First-principles data

Formula  Symmetry  System  Method  Remark  E$_{surf}$ [J m-2]
(010)-oriented TiRh$_{2}$ surface  No. 62  8.2 Å thick film  LDA  doubtful: it includes the strain energy of another functional's geometry  2.75
(110)-oriented Bi$_{2}$Ge$_{2}$O$_{7}$ surface  No. 12  11.3 Å thick film  MACE-MPA-0 (machine-learned potential)  -  0.49
(11-20)-oriented LaAuSi surface  No. 187  4.3 Å thick film  PET-OMat-S (machine-learned potential)  -  1.15
(11-20)-oriented PtNi$_{2}$Cu$_{3}$ surface  No. 156  3.9 Å thick film  EAM (force field)  -  2.13
(110)-oriented NaCl-type PuAs surface  -  12.2 Å thick film  r2SCAN+SOC  doubtful: it includes the strain energy of another functional's geometry  1.34
(110)-oriented HfPd$_{5}$In$_{4}$ surface  No. 123  4.7 Å thick film  r2SCAN+SOC  doubtful: it includes the strain energy of another functional's geometry  0.98
(001)-oriented NdAsO$_{4}$ surface  No. 88  8.6 Å thick film  GGA-PBEsol  -  0.70
(11-20)-oriented ordered Hf$_{0.5}$Ti$_{0.5}$N surface  No. 166  9.3 Å thick film  PET-OMAD-S (machine-learned potential)  -  2.83
MgVO3  Cmcm  (110) surface, 9.3 Å film  GGA-PBEsol  -  1.19
(101)-oriented Ru$_{2}$CoCuAl$_{2}$ surface  No. 123  8.3 Å thick film  LDA  doubtful: it includes the strain energy of another functional's geometry  2.95
PbSn4SeTe4  I4/mmm  (100) surface, 4.4 Å film  SevenNet-0 (machine-learned potential)  -  0.12
SrI2  Pbca  (010) surface, 15.2 Å film  r²SCAN  -  0.21